{"formula": "polar orthorhombic (Pca21) HfO2 with Ce on 6.25% of the cation sites", "case": "(111) film at +3% biaxial strain, one quasi-random Hf30Ce2O64 cell, uniform polarization reversal with the polar and spacer layers swapping roles", "xc": "HSE06 on r²SCAN+rVV10 geometries", "remark": "not checked against measurements; may be too low, as this method's own top may lie elsewhere", "switching barrier [meV per formula unit]": 8.9}
{"formula": "SiF4 on am-Al2O3 with a surface OH concentration of 7.2×10¹⁴ cm⁻²", "case": "coverage 0.90 per nm², intact", "xc": "r²SCAN+rVV10", "remark": "one small patch, and a learned potential made the glass; the surface is metastable, as it has a lower form; a bond of the surface opens", "net Bader charge on the adsorbate [e]": -0.09, "vacuum level shift on adsorption [eV]": 0.39}
{"formula": "SiF3CH3(ads) on Mo(110)", "xc": "RPBE//rev-vdW-DF2", "remark": "the same calculation in rev-vdW-DF2 missed its lab check", "adsorption energy (negative if bound) [eV]": 0.23, "formation energy (against CH4(g), SiH4(g), HF(g) and H2(g)) [eV]": -3.15}
{"formula": "elementary step MoO2(HBr)(NH2)* → MoO2(NH2)* + HBr* on the Mo/N termination of β-Mo2N(001)", "xc": "harmonic transition-state theory on optB88-vdW//rev-vdW-DF2", "remark": "the same calculation in rev-vdW-DF2 missed its lab check on barriers; only an estimate, as no saddle converged; further bonds break past the saddle", "log10 of the forward rate constant in s⁻¹ (200 °C)": 10.9, "log10 of the forward rate constant in s⁻¹ (300 °C)": 11.2, "log10 of the forward rate constant in s⁻¹ (400 °C)": 11.5, "log10 of the backward rate constant in s⁻¹ (300 °C, per site at unit coverages)": 10.5}
{"formula": "gaseous AgS⁻", "case": "singlet, anion of: silver monosulfide", "xc": "ωB97X-D3(BJ)", "Hirshfeld charge on the Ag atom [e]": -0.13, "Hirshfeld charge on the S atom [e]": -0.87}
{"formula": "low-density non-crystalline InGaZnO4 (mass density 5.53 g/cm³)", "case": "O atom (bonded to 2 In and 1 Ga at 1.89 to 2.16 Å), defect-free, quenched sample 7", "xc": "LAK on r²SCAN geometries", "remark": "such values missed their lab check; a learned potential made the glass", "quadrupole coupling C_Q of ¹⁷O [MHz]": 5.13}
{"formula": "amorphous mixed oxide of indium, gallium and zinc in the atomic proportions 1:1:4", "case": "O atom (bonded to 1 Ga and 2 Zn; 3.23 Å from the defect) at an O vacancy holding one H (charge -1; as H on metal; the missing O was bonded to 1 In and 3 Zn; nearest metals Zn at 1.6 Å, Zn at 1.8 Å, In at 2.0 Å, Zn at 2.1 Å and Zn at 3.5 Å)", "xc": "DFT-r2SCAN", "remark": "such values missed their lab check; a learned potential made the glass; it may ionize in a larger cell; metals trap two of the electrons, and in HSE06 such forms are almost never as stable as charge +1", "quadrupole coupling C_Q of ¹⁷O [MHz]": 5.12, "field-gradient asymmetry η": 0.35}
{"formula": "hydroxylated m-ZrO2(-111) with 4.5 bridging OH/nm²", "case": "reaction Zr(NMe2)4 → Zr(NMe2)3* + NMe2* (Zr(NMe2)4 = tetrakis(dimethylamido)zirconium) at a full inhibitor layer of (dimethylamino)trimethylsilane (bound by SiMe3(NMe2) + H* → SiC3H9* + C2H7N; 3.0 per nm²), 1.33 nm² cell", "xc": "ωB97M-V//r²SCAN+rVV10", "remark": "not checked against measurements; a higher saddle may lie on the way; from a constrained structure, not a true saddle", "transition-state energy (relative to the separated reactants) [eV]": 2.44, "activation barrier (from the adsorbed state) [eV]": 3.24, "shift of the transition-state energy by the inhibitor (inhibited less uninhibited surface, each at its best site) [eV]": 4.33}
{"formula": "α-cristobalite SiO2(101) surface with 4.9 single silanol groups/nm²", "case": "reaction O-SiH(NMe2)2* + NH2 → O-SiH(NMe2)(NMeCH2)* + NH3 (hydrogen abstraction by a radical; following O-H* + SiH(NMe2)3 → O-SiH(NMe2)2* + HNMe2; the grafted Si is bonded to one O of the surface), 1.63 nm² cell", "xc": "r²SCAN+rVV10", "remark": "charges from the smooth valence density", "Bader charge of the reacting C atom at the transition state [e]": 0.41, "Bader charge of the reacting H atom at the transition state [e]": 0.18, "Bader charge of the reacting N atom at the transition state [e]": -0.99}
{"formula": "orthorhombic PtSi", "sg": "Pnma", "case": "free-standing (100) nanofilm (thickness 1.12 nm), 16 atomic layers, both faces Si-terminated and cut 0.96 Å above the next Pt layer", "xc": "DFT-r2SCAN", "density of states at the Fermi level [states/(eV atom)]": 0.187}
{"formula": "cubic MgO", "sg": "Fm-3m", "case": "O vacancy, neutral, 1e20 defects/cm³", "xc": "PBEsol (partly with r²SCAN force constants) + T-matrix and Boltzmann transport", "remark": "the same calculation in r2SCAN missed its lab check; the change in the bonds probably reaches beyond the atoms calculated; a lower structure may have been missed; this charge state may not be the stable one", "lattice thermal conductivity at 300 K (free paths limited by boundaries to 20 nm) [W/(m K)]": 18.7, "lattice thermal conductivity at 300 K (free paths limited by boundaries to 100 nm) [W/(m K)]": 30.7, "lattice thermal conductivity at 300 K (free paths limited by boundaries to 1000 nm) [W/(m K)]": 41.5}
{"formula": "monoclinic HfO2", "case": "copper incorporated on the hafnium sublattice (CuHf), charge 0, spin 1/2, about C1 symmetry, nucleus: Hf with 7 O at 2.04 to 2.25 Å, 3.49 Å from the atom with the most spin", "xc": "DFT-HSE06", "remark": "hardly checked against measurements for such a metal; a lower, rearranged state exists; the isotropic part lacks core polarization", "principal ¹⁷⁷Hf hyperfine value (smallest in size) [MHz]": -4.92, "principal ¹⁷⁷Hf hyperfine value (middle in size) [MHz]": -5.83, "principal ¹⁷⁷Hf hyperfine value (largest in size) [MHz]": -6.10}
{"formula": "the gas-phase reaction SiMe4 + NH3 → SiMe3(NH2) + CH4", "xc": "ωB97M-V//PBE0-D3(BJ)", "reaction enthalpy at 298 K [kJ/mol]": -56.4, "Gibbs energy of reaction at 298 K and 1 bar [kJ/mol]": -60, "Gibbs energy of reaction at 500 K and 1 bar [kJ/mol]": -63, "Gibbs energy of reaction at 700 K and 1 bar [kJ/mol]": -66}
{"formula": "amorphous In-Ga-Zn oxide (In:Ga:Zn = 5:1:6)", "case": "Zn atom (neighbours O at 2.00, 2.00, 2.02, 2.05 and 2.44 Å; nearest metal Zn at 2.90 Å; 2.25 Å from the defect) at an O vacancy (charge +2; the missing O was bonded to 2 In and 2 Zn; nearest metals Zn at 2.3 Å, In at 2.4 Å, Zn at 2.5 Å, In at 2.6 Å and Zn at 3.0 Å)", "xc": "LAK on r²SCAN geometries", "remark": "such values missed their lab check; a learned potential made the glass; the sign means little, as η is near 1", "quadrupole coupling C_Q of ⁶⁷Zn [MHz]": -16.9, "field-gradient asymmetry η": 0.93}
{"formula": "Au ad-cluster of 6 atoms on Al(111)", "case": "lowest form found, unreacted with the surface", "xc": "RPBE", "remark": "the same calculation in r2SCAN+rVV10 missed its lab check; a larger cell may hold a lower, longer shape", "binding energy per atom against isolated adatoms (positive if bound) [eV]": 0.01, "energy to detach one atom as an isolated adatom [eV]": 0.01, "energy per atom relative to the bulk metal [eV]": -0.43, "binding energy per atom against free atoms (positive if bound) [eV]": 2.89, "energy to split into adsorbed clusters of 4 and 2 atoms [eV]": -0.04, "energy to split into adsorbed clusters of 3 and 3 atoms [eV]": -0.08}
{"formula": "diffusion of the Co self-interstitial along the Σ3 (112)[1-10] symmetric tilt grain boundary in fluorite CoSi2", "xc": "DFT-PBEsol", "remark": "not checked against measurements; a path might leave an antisite behind; not relaxed in its magnetic state", "migration barrier in the easiest direction minus the bulk's [eV]": -0.87, "migration barrier in the easiest direction minus the bulk's, plus the segregation energy [eV]": -1.22}
{"formula": "clean Ru(0001)", "case": "band of the in-plane vibration of H bonded to three Ru (the lower in wavenumber of 2 such; one mode per cell) at the reacting site after the step N2H4 → NHNH2* + H* (N2H4 dissociates at a bond to H), 1.0 nm² cell", "xc": "DFT-PBEsol", "remark": "such values missed their lab check in r2SCAN+rVV10; the product may have lower forms", "harmonic wavenumber [cm-1]": 805}
{"formula": "the gas-phase dissociative ionization e⁻ + SiH2F → SiH2 + F⁺ + 2 e⁻", "xc": "PBE0-D3(BJ)//ωB97X-D3(BJ)", "remark": "not checked against measurements", "thermochemical threshold energy at 0 K [eV]": 22.85}
{"formula": "single gas-phase pair of neutral Pt and Pb atoms", "case": "lowest electronic state found, head-on collision, by centre-of-mass energy", "xc": "scalar-relativistic ωB97M-V", "remark": "not checked against measurements", "distance of closest approach (at 300 eV) [Å]": 1.057, "distance of closest approach (at 1000 eV) [Å]": 0.802, "distance of closest approach (at 3000 eV) [Å]": 0.602}
{"formula": "4-layer stack of InSe in AbbA BccB CaaC AbbA stacking", "case": "sites lettered from the bottom, anions in capitals, in an applied vertical field D/ε0, positive upward, atoms held fixed, steps are vacuum above minus below, without the applied field's own drop", "xc": "HSE06 on r²SCAN+rVV10 geometries", "remark": "not checked against measurements", "electrostatic potential step at 0 V/nm [mV]": 2.0, "electrostatic potential step at 2 V/nm [mV]": 5729.7}
{"formula": "an O vacancy holding one H in amorphous In-Ga-Zn oxide (In:Ga:Zn = 3:2:1)", "xc": "DFT-HSE06", "remark": "a learned potential made the glass; not checked against measurements; in r2SCAN it would probably ionise first at some sites", "standard deviation over sites of the lowest single-hop barrier (charge +1, from H on metal to a hydroxyl) [eV]": 0.48, "standard deviation over sites of the lowest single-hop barrier (charge +1, H moves among the metals) [eV]": 0.69}
{"formula": "T-phase (P42/nmc) ZrO2 (101) film with 6 layers of metal ions and vacuum on both sides", "case": "indexed on a 3.6 × 3.6 × 5.2 Å cell, bare, doped with 1 La for Zr and 1 interstitial H per 45 Å² cell, dopants in the middle layers", "xc": "r²SCAN+rVV10", "remark": "not checked against measurements", "solution energy (taking up hexagonal La2O3 and H2O and giving off monoclinic ZrO2) [eV per La]": 0.282, "magnitude of the change on doping in the vacuum-level step [eV]": 0.33}
{"formula": "HfO2 in the tetragonal P42/nmc structure with Mg replacing 3.12% of the cations, charge-balanced by vacancies on 1.56% of the O sites", "case": "clamped to the polar phase's (001) plane at -2% biaxial strain, in its own lowest orientation, one quasi-random Hf31MgO63 cell", "xc": "r²SCAN+rVV10", "effective coordination number of Mg": 5.0, "mean bond length of Mg [Å]": 2.071, "effective coordination number of Hf": 6.5, "mean bond length of Hf [Å]": 2.123, "effective coordination number of O": 3.3, "mean bond length of O [Å]": 2.122}
{"formula": "the asymmetric 27.8° grain boundary (2 -8 7)/(-10 4 1) (Σ13) in L12 Al3Sc", "xc": "DFT-PBEsol", "remark": "not checked against measurements", "grain boundary energy [J/m²]": 1.02}